Computed values

Compound	Space group	Functional	Result
As2S5	C2/c	r²SCAN+rVV10	mean As Bader volume 19.2 Å3; mean S Bader volume 27.0 Å3
LaPd3Au2	#191	DFT-r2SCAN	mean La Bader volume 21.6 Å3; mean Pd Bader volume 18.5 Å3; mean Au Bader volume 19.8 Å3